DFT results

compound, space group, case, theory, remark, ionisation energy [eV], lab value
Mg(NO₃)₂(110) slab, #205, "top layer a half layer of O, then a half layer of O and NO, from the bulk band edges", HSE06 hybrid DFT, -, 9.5, -
magnesium gallium vanadium oxide (MgGa₂V₃O₈), #12, "(100) surface plane, top layer Ga, then MgVO₄, from the bulk band edges", r2SCAN meta-GGA, -, 4.3, -
In2GaAs3, I-4m2, "(116) surface, ending in In2GaAs3 over In2GaAs3, from the bulk band edges", HSE06 hybrid DFT, -, 5.2, -
lanthanum aluminum oxide (La₄Al₂O₉), #14, "(001) surface plane, top layer 2 O, then La, La, O, a half layer of O and Al, from the bulk band edges", HSE06 hybrid DFT, -, 6.1, -
VSbO₅(100) slab, #15, "top layer O, then O and VSbO, from the bulk band edges", r2SCAN meta-GGA, -, 8.7, -
SrCu2(SeO3)2Cl2, P21, "(101) surface, ending in Cl over CuCl, SeO and SrO, from the bulk band edges", HSE06 hybrid DFT, -, 8.5, -
LaAg(SeO4)2, P-1, "(01-1) surface, ending in O over half a plane of O, LaSe and O, from the bulk band edges", HSE06 hybrid DFT, -, 7.6, -
cubic PbTiO₃(310) slab, #221, "top layer a half layer of O, then PbTiO, from the bulk band edges", HSE06 hybrid DFT, -, 6.1, PbTiO3 (P4mm): ionisation energy 6.9 eV (valence band maximum relative to vacuum)
magnesium cadmium sulfide (MgCd₂S₃), #36, "(100) surface plane, top layer CdS, then MgS, from the bulk band edges", HSE06 hybrid DFT, -, 7.0, -
Cu₂Ga₂TeS₃(111̄) slab, #5, "top layer Cu, then 2 S, from the bulk band edges", r2SCAN meta-GGA, -, 5.2, -
NaS2, I-42d, "(001) surface, ending in 2 S over Na, 2 S and 2 Na, from the bulk band edges", r2SCAN meta-GGA, -, 5.6, -
K2AlF5, P4/mmm, "(101) surface, ending in half a plane of KF over 2 F, from the bulk band edges", HSE06 hybrid DFT, -, 8.9, -
silver gold phosphide (AgAuP₃), #12, "(010) surface plane, top layer a half layer of Ag, then 2 P, from the bulk band edges", r2SCAN meta-GGA, -, 3.5, -
Dy2O2(CN2), P-3m1, "(01-11) surface, ending in O over N, from the bulk band edges", r2SCAN meta-GGA, 4f levels left out, 5.9, -
strontium gallium hydride (SrGaH₅), #62, "(101) surface plane, top layer a half layer of H, then 2 H, GaH, a half layer of H and Ga, from the bulk band edges", HSE06 hybrid DFT, -, 6.4, -
YMnAlO5, Pbam, "(101) surface, ending in half a plane of O over half a plane of Al, half a plane of Al, YO4, half a plane of O and 2 Mn, from the bulk band edges", HSE06 hybrid DFT, -, 7.6, -
barium arsenide (BaAs₂), #7, "(001) surface plane, top layer Ba, then BaAs, from the bulk band edges", r2SCAN+rVV10, -, 3.3, -
La₂OSe₂(001) slab, #62, "top layer Se, then La, La, O, Se and Se, from the bulk band edges", HSE06 hybrid DFT, -, 6.3, -
Si₅O(PO₄)₆(21̄1̄6) slab, #148, "top layer O (out of 3 O), then 2 O, SiO, 2 O (out of 3 O) and O, from the bulk band edges", HSE06 hybrid DFT, -, 11.4, -
orthorhombic Y₂Mo₃O₁₂(011) slab, #60, "top layer O (out of 3 O), then O, MoO, O, O, O, 2 O (out of 3 O) and O, from the bulk band edges", HSE06 hybrid DFT, -, 9.4, -
BaMnP₂O₇(010) slab, #14, "top layer P, then O, from the bulk band edges", HSE06 hybrid DFT, -, 6.3, -
C₁₄H₁₂CdN₈S₂(011) slab, #2, "top layer S (out of CS), then C (out of CH), N (out of HN), Cd, HN, CH, H, CS and H, from the bulk band edges", HSE06 hybrid DFT, -, 7.2, -
Sm₂SCl₄(311) slab, #15, "top layer 2 Cl, then SCl, from the bulk band edges", r2SCAN meta-GGA, 4f levels left out, 7.5, -
scheelite-type SrMoO₄(112) slab, -, "top layer O, then O, from the bulk band edges", HSE06 hybrid DFT, -, 8.3, -
rhombohedral CsGeBr₃(112̄0) slab, #160, "top layer Br, then CsGeBr, from the bulk band edges", r2SCAN+rVV10, -, 5.0, -
Sb4SiTe7, P-3m1, "(0001) surface, ending in Te over Sb, Te and Sb, from the bulk band edges", r2SCAN+rVV10, -, 4.5, -
rubidium potassium bismuth fluoride (Rb₂KBiF₆), #225, "(100) surface plane, top layer a half layer of Rb, then F, from the bulk band edges", HSE06 hybrid DFT, -, 5.9, -
Li3Ba2NbN4, C2/c, "(100) surface, ending in Li over Ba, from the bulk band edges", r2SCAN meta-GGA, -, 2.7, -
gadolinium yttrium oxide (Gd₅Y₁₁O₂₄), #1, "(011̄) surface plane, top layer O, then GdO, O and Y₂O, from the bulk band edges", r2SCAN meta-GGA, -, 5.1, -
Sr2CoF6, P21/c, "(10-2) surface, ending in F over F and Sr, from the bulk band edges", HSE06 hybrid DFT, -, 7.0, -
BaZnOS, Cmcm, "(100) surface, ending in BaZnOS over BaZnOS, from the bulk band edges", r2SCAN meta-GGA, -, 4.5, -
lanthanum scandium chromium sulfide (La₂ScCrS₆), #14, "(101̄) surface plane, top layer S, then S and S, from the bulk band edges", HSE06 hybrid DFT, -, 6.1, -